{"compound": "zircon-type HfSiO4", "method": "HSE06", "calculated smallest valence-to-conduction band gap at the same k-point [eV]": 7.136}